Simulation summary

PBE run on CuInF4 [Cmmm] (remark: without LO-TO splitting) finished: top optical phonon = 367 cm-1
PBEsol run on Mo3N4V [P-3m1, no. 164] finished: density of states within about 0.2 eV of the Fermi level = 0.414 states/eV per atom
PBE run on AlGa2Sb3 [Imm2, no. 44], (001)-plane biaxial strain: +3.6% finished: computed band gap = 0.0 eV
r2SCAN run on As2Sn2O7 [Fd-3m] finished: hole mass (harmonic mean over directions) = 2.977 m_e